Computed values

bare TiN (100) substrate, surface Ti atom (bonded to 5 N, and to N of the adsorbate; 0.1 Å below the adsorbate-free surface's top heavy atom) beside intact adsorbed HNMe2, coverage 0.86 per nm² by r²SCAN on r²SCAN+rVV10 geometries -> Bader charge on Ti in the ground state 1.87 e, Bader charge on Ti in the core-hole state, including the charge of the hole 1.49 e
the gas-phase reaction MoOCl4 + cyclo[OSiH2OSiH2] → MoO(OSiH2OSiH2Cl)Cl3, second reactant: a molecular model of a siloxane ring of two Si; surface modeled: silica by ωB97X-D3(BJ) -> entropy change from separated reactants to the transition state on the singlet potential energy surface at 298 K and 1 bar -166.8 J/(mol K), ΔZPE‡ (singlet, relative to separated reactants) 3.3 kJ/mol
sinoite (disilicon dinitride oxide), P_Si defect, in its lowest form at each charge by HSE06 (remark: not checked against measurements) -> relaxation volume ΔV_rel of the -1 charge state, Fermi energy at the valence band edge 6.5 Å^3, relaxation volume ΔV_rel of the -1 charge state, Fermi energy at the conduction band edge -2.8 Å^3, dE_f/dε_∥ ((001) biaxial strain, tension positive, charge state -1, EF = E_VBM) -138 meV/%, formation energy change per unit tensile strain under [100] uniaxial stress, q = -1, EF at the valence band maximum -21 meV/%
*Ru(C6H6) → *Ru + *C6H6 on Ru(10-11) by optB88-vdW//rev-vdW-DF2 (remark: the same calculation in rev-vdW-DF2 missed its lab check; an earlier saddle may be higher) -> activation energy from the adsorbed reactant 0.12 eV
amorphous InGaZnO_x (In/Ga/Zn molar ratio 2/2/1), O atom (bonded to 3 Ga; 2.38 Å from the defect) at interstitial H (charge -1; as H on metal; nearest metals Ga at 1.7 Å, Zn at 1.8 Å, Zn at 2.7 Å, Ga at 3.0 Å and Ga at 3.1 Å) by LAK on r²SCAN geometries (remark: such values missed their lab check; a learned potential made the glass; usually not the lowest form at this charge) -> ¹⁷O NMR quadrupolar coupling parameter C_Q 4.29 MHz
Cl transfer from adsorbed SiHCl3 to the Mo/Si-terminated tetragonal MoSi2(110) surface to give SiHCl2* and Cl* by rev-vdW-DF2 -> Cl–Si distance in the transition state, breaking bond 3.35 angstrom, imaginary frequency of the transition state (magnitude, rigid slab) 16 cm-1, net Bader charge of the adsorbate at the transition state -0.75 e, ZPE correction to the forward barrier -0.01 eV
non-crystalline Al2O3 bearing 7.2 fluorine atoms per nm², etch step HF(g) → F (on 1 Al) + H (on 1 O) (HF splitting its H-F bond, starting over Al and O), 1.11 nm² cell by r²SCAN+rVV10 (remark: one patch of a glass that a learned potential made; the surface is metastable, as it has a lower form) -> highest occupied level of the slab relative to the vacuum level before reaction -8.39 eV, position of the slab's lowest empty level prior to reaction, with the vacuum level set to zero -3.91 eV, difference in outward supercell dipole between the transition state and the starting surface (TS minus surface) -0.03 e Å
amorphous InGaZnO_x (In/Ga/Zn molar ratio 3/2/1), In atom (with a share of the trapped electrons; neighbours O at 2.27, 2.28, 2.51 and 2.64 Å; nearest metal In at 2.96 Å; 1.62 Å from the defect) at an O vacancy (charge 0; the missing O was bonded to 2 In and 1 Zn; nearest metals In at 1.6 Å, In at 2.3 Å, Ga at 2.8 Å, Zn at 2.9 Å and Ga at 3.4 Å) by r2SCAN (remark: such values missed their lab check, which had only other elements; a learned potential made the glass) -> ¹¹⁵In NMR quadrupolar coupling parameter C_Q 237 MHz, electric field gradient asymmetry parameter 0.43
hydrogenated amorphous silicon-carbon alloy (a-SiC:H) with 42 at.% H (model composition Si40C44H60), one Ne atom by r²SCAN+rVV10 (remark: not checked against measurements; the glass is a bond-switching model) -> median permeation activation energy EP (5 cells, maximum along the most favorable pathway through the glass, measured from the free gas) 0.86 eV, median ZPE-corrected permeation barrier over 5 cells, from the free gas to the highest point of the easiest path through the amorphous network 0.89 eV, median diffusion barrier over 5 cells (highest point on the lowest-barrier path through the glass, relative to the lowest-energy site) 0.99 eV, ZPVE-corrected diffusion energy barrier (top of the easiest percolation path through the glass, lowest-energy site taken as zero, median over 5 cells) 1.01 eV
surface step MoO2I2* + Al* → MoO2I* + AlI* on the (321) face of molybdenum by harmonic transition-state theory on r²SCAN+rVV10//rev-vdW-DF2 (remark: the same calculation in rev-vdW-DF2 missed its lab check on barriers) -> log10 of the forward reaction rate per site in s⁻¹ at unit coverages and 200 °C 7.0, log10 of the forward reaction rate per site in s⁻¹ at unit coverages and 300 °C 7.9, log10 of the forward reaction rate per site in s⁻¹ at unit coverages and 400 °C 8.5, common logarithm of the rate constant of the back reaction in s⁻¹ per site, at 300 °C and unit coverages 9.4
substrate-free HfO2 film 6 cation layers thick, cut parallel to the (101) plane of the tetragonal P42/nmc crystal, indexed on a 3.6 × 3.6 × 5.2 Å cell, bare, doped with 1 Nb for Hf and 1 N for O per 45 Å² cell, dopants in the second cation layer by r²SCAN on r²SCAN+rVV10 geometries (remark: the same calculation in r2SCAN+rVV10 missed its lab check; the doped film is only metastable; the doped film is only metastable with the dopants in the middle) -> segregation energy from the film's middle (negative if favorable) -0.149 eV per Nb
substitutional Ru on the Pt site in freestanding 1T-PtSe2 monolayer by r²SCAN+rVV10 (remark: such values missed their lab check) -> (0/+) level relative to the valence band maximum -0.08 eV, (0/+) level's depth below the conduction band minimum 1.65 eV, ε(+1/0) − E_vac -6.03 eV, (-/0) level relative to the valence band maximum 0.98 eV, (-/0) level's depth below the conduction band minimum 0.60 eV, ε(0/-1) − E_vac -4.97 eV
gaseous Ti(NMe2)2⁺, doublet, cation of: bis(dimethylamido)titanium by ωB97X-D3(BJ) -> Hirshfeld charge q(Ti) 0.80 e, Hirshfeld charge q(NMe2) of each dimethylamido ligand 0.10 e, Ti Hirshfeld spin population 1.02, spin population on each dimethylamido group from Hirshfeld partitioning -0.01
α-quartz SiO2 (P3221), Mg on Si's site next to P on Si's site, charge 0, spin 1/2, about C1 symmetry, nucleus: O with 1 Si at 1.56 Å and 1 Mg at 1.83 Å, 3.05 Å from the atom with the most spin by DD-PBE0 on HSE06 geometries (remark: HSE06, which gave the structure, may spread the hole too far) -> a_iso(¹⁷O) -0.87 MHz, b(¹⁷O) in A∥ = a + 2b -1.85 MHz, CQ(¹⁷O) -2.62 MHz, net unpaired spin inside the atomic Voronoi polyhedron 0.009 electrons
hydroxylated bixbyite In2O3(111), with 3.4 bridging OH per nm², surface In atom (bonded to 6 O; 1.2 Å below the surface's top heavy atom; one of 10 alike) by PBEsol ΔSCF on r²SCAN+rVV10 geometries -> ΔEB(In 3d5/2) relative to the substrate line 0.39 eV
reaction [MoO2(OH)2(H2O)] + C4H6O6 ⇌ [MoO2(C4H5O6)(OH)(H2O)] + H2O in aqueous solution, ligand, in any protonation state: L-tartrate by r²SCAN-D4/SMD//B3LYP-D4 with no outer waters (remark: not checked against measurements, and ωB97M-V/SMD's mean absolute error on binding constants is 8.1 log units) -> log_10 K (25 °C) 2.1
Rh self-interstitial atom diffusing along the Σ5 (310) symmetric [001] tilt grain boundary in RhAl with the CsCl structure by r2SCAN (remark: not checked against measurements; a path might leave an antisite behind; may depend on the cell's width) -> activation energy for migration along [1-30] 4.18 eV, lowest-direction migration energy relative to bulk 1.45 eV, migration barrier in the easiest direction minus the bulk's, plus the segregation energy -5.21 eV
H elimination from adsorbed cyclo[CH2CH2CH2CH2CHCH] to adsorbed cyclo[CH2CH2CH2CHCHCH] plus adsorbed H on the Al-terminated Al3Ti(110) surface by harmonic transition-state theory on rev-vdW-DF2 (remark: this method missed its lab check on barriers) -> decadic logarithm of the forward rate coefficient in s⁻¹ at 200 °C 2.5, decadic logarithm of the forward rate coefficient in s⁻¹ at 300 °C 4.2, decadic logarithm of the forward rate coefficient in s⁻¹ at 400 °C 5.4, log10 of the reactive sticking probability at 300 °C -7.1
aqueous cleavage of the Si-N bond of Si(OH)-NH at a corner of the cage Si4(NH)6, whose other corners bear H (a cluster model of silicon nitride) by acid hydrolysis with H3O⁺, 3 further explicit waters, etchant at 1 mol/L, associative path by PBE0-D3(BJ)/SMD//B3LYP-D4 (remark: this method missed its lab check; in ωB97M-V/SMD it lies below a neighboring minimum, so is no barrier from that side) -> free-energy change from the separated reactants to the second transition state (Si–N bond scission accompanied by hydrogen transfer) at 25 °C -15.7 kJ/mol
gas-phase protolysis Al(CH3CH(CH3)O)(CH3)2 + HCOOH → Al(HCOO)(CH3)2 + CH3CH(CH3)OH by ωB97X-D3(BJ) -> r_Al–O (new bond in product 1) 1.94 angstrom, Mayer bond order between the newly bonded Al and O atoms in the first product 1.17, Hirshfeld charge q(Al) in the first product 0.56 e, new H–O bond length in the second product 0.96 angstrom, Mayer bond order (MBO) of the newly formed H–O bond in the second product 0.98
lithium tantalate (No. 161), LiNbO3-type structure, in compression along [10-10], other stresses relaxed by RPBE (remark: past the first instability in r2SCAN) -> compressive load per unit instantaneous area at 18% axial shortening 43.6 GPa, compressive load per unit instantaneous area at 20% axial shortening 49.4 GPa, compressive load per unit instantaneous area at 20.5% axial shortening 49.5 GPa, compressive load per unit instantaneous area at 20.8% axial shortening 49.1 GPa
gas-phase ion-pair dissociation e⁻ + BiI2 → BiI⁺ + I⁻ + e⁻ by PBE0-D3(BJ)//ωB97X-D3(BJ) (remark: not checked against measurements) -> thermochemical reaction threshold ΔE(0 K) 6.65 eV
gaseous MoO(OH)I3 by ωB97X-D3(BJ) -> dipole moment 1.87 D
amorphous InGaZnO_x (In/Ga/Zn molar ratio 1/3/2), O atom (neighbours Ga at 1.83 Å (which has 4 O), Zn at 1.94 Å (4 O), Ga at 2.07 Å (5 O), In at 2.43 Å (6 O)), defect-free, quenched sample 4, 1 eV broadening, energy scale calibrated to ZnO's measured peak by r²SCAN with a full core hole (remark: such values missed their lab check; a learned potential made the glass) -> leading-edge position of the O K-edge XAS at σ_abs = 0.25 Mb 532.56 eV, normalized first moment of the O K-edge XAS spectrum over 528–548 eV 538.59 eV, location of the 1st of 4 maxima in the O K-edge absorption cross-section 534.7 eV, E_peak (O K-edge XAS, 2nd of 4 peaks) 536.3 eV, energy of the 3rd of 4 absorption maxima at the oxygen K edge 542.7 eV, O K-edge XANES peak energy (peak 4 of 4) 545.2 eV
Sn(NMe2)4 adsorbed on bare Si0.5Ge0.5(100), with buckled dimers (p(2×2)), coverage 0.82 per nm², intact by r²SCAN+rVV10 (remark: one random arrangement of the alloy; at best metastable, as a reacted form is lower in r2SCAN+rVV10) -> substrate deformation energy E_def,sub 0.61 eV, adsorbate distortion energy 0.97 eV, adsorbate-slab interaction energy, excluding deformation energies -3.50 eV, ΔEc,nl on adsorption (nonlocal dispersion term) -0.79 eV
amorphous SiOCN network in which 11% of the atoms are hydrogen (simulation cell Si40O40N18C10H14), reaction Si-O + NH3 → Si-NH2 + H-O of one molecule with one Si-O bond, at one 1.63 Å bond picked as typical, with the attacked Si bonded to 1 O, 2 N and 1 C, and the leaving O to 2 Si at an angle of 114° to the bond, before the molecule comes by r²SCAN+rVV10 (remark: the glass is a bond-switching model) -> net Bader charge of the silicon atom under attack 3.05 e, QTAIM charge of the leaving O atom -1.63 e
ScRh6P4 (P-6), r2SCAN structure by r²SCAN + spin-orbit coupling -> ρ₀λ product along a (constant mean free path approximation) 62.0 ×10⁻¹⁶ Ω m², ρ₀λ product along c (constant mean free path approximation) 16.9 ×10⁻¹⁶ Ω m², ρλ product (constant mean free path, from the direction-averaged conductivity) 32.8 ×10⁻¹⁶ Ω m²
gaseous SiH2(NsBu2)⁺, singlet, cation of: (di-sec-butylamido)dihydridosilicon by ωB97X-D3(BJ) -> energy of zero-point vibrations 7.415 eV
a-InGaZnO4 at a low density of 5.24 g/cm³, O atom (bonded to 2 In and 1 Ga; 3.14 Å from the defect) at interstitial H (charge -1; as a hydroxyl; nearest metals Zn at 2.4 Å, In at 2.6 Å, In at 3.0 Å, Ga at 3.2 Å and Ga at 3.2 Å) by HSE06 on r²SCAN geometries (remark: such values missed their lab check; a learned potential made the glass; metals trap two of the electrons, and in HSE06 such forms are almost never as stable as charge +1; includes a lasting rearrangement of the glass) -> ¹⁷O NMR quadrupolar coupling parameter C_Q 4.87 MHz
amorphous InGaZnO_x (In/Ga/Zn molar ratio 2/1/3), O atom (bonded to 1 In, 1 Ga and 2 Zn; 3.90 Å from the defect) at interstitial H (charge -1; as a hydroxyl; nearest metals Zn at 2.4 Å, Zn at 2.5 Å, In at 2.6 Å, In at 2.6 Å and In at 2.7 Å) by r2SCAN (remark: such values missed their lab check; a learned potential made the glass; metals trap two of the electrons, and in HSE06 such forms are almost never as stable as charge +1; includes a lasting rearrangement of the glass) -> ¹⁷O NMR quadrupolar coupling parameter C_Q 2.11 MHz, electric field gradient asymmetry parameter 0.73
gaseous TiCl3(SMe)⁺, doublet, cation of: trichloro(methanethiolato)titanium by ωB97X-D3(BJ) -> Hirshfeld charge q(Ti) 0.49 e, Hirshfeld charge q(Cl) per atom -0.01 e, Hirshfeld charge on the methanethiolato ligand 0.52 e, Ti Hirshfeld spin population 0.01, Hirshfeld atomic spin population of each Cl 0.03, Hirshfeld spin population on the methanethiolato ligand 0.94
gaseous Si(NC4H8), name: (pyrrolidino)silicon by B2GP-PLYP-D3(BJ)//ωB97X-D3(BJ) (remark: not checked against measurements; a ground state's spin is unsure) -> EA_adiab 0.11 eV, anion VDE 0.35 eV